compound; symmetry; system; method; mixing energy [meV/atom]; interaction parameter [eV per shared site]; density [g/cm³]; volume above Vegard's law [%]
Y0.754Ho0.246N; Fm-3m, #225; statistically disordered mixed crystal; r²SCAN; 0.8; 0.009; 6.93; 0.0